Computed values

| crystal | symmetry | system | functional | result |
|---|---|---|---|---|
| Co$_{3}$WSi$_{5}$ | I$\bar{4}$m2 | +1.6% biaxial strain in the (001) plane | GFN1-xTB (tight binding) | strain energy per atom 4.063 meV per atom; average in-plane stress (σ$_{xx}$ + σ$_{yy}$)/2 (tensile > 0) 2.919 GPa |
| NaInO$_{2}$ (sodium indate) | R$\bar{3}$m | -1.6% uniaxial strain along [1-100] | PBEsol+D3 | strain energy per atom 1.967 meV per atom; uniaxial stress σ (positive in tension) -3.161 GPa |